At the MACE-MPA-0 (machine-learned potential) level, tetragonal FePd₂Ag [P4/mmm] shows an enthalpy of formation of -0.07 eV/atom.
According to SevenNet-l3i5 (machine-learned potential), orthorhombic CaCu₂O₃ [Pmmn] has an enthalpy of formation of -1.37 eV/atom.
At the optB88-vdW level, orthorhombic Ag₂O₃ [Fdd2] (remark: doubtful: it includes the strain energy of another functional's geometry) shows an enthalpy of formation of -0.22 eV/atom. Experimentally, Ag2O3 (Fdd2) has a formation enthalpy of 33.9 kJ/mol (298 K).
According to r2SCAN meta-GGA, BeCu2SiS4 [Amm2] has an enthalpy of formation of -0.66 eV/atom.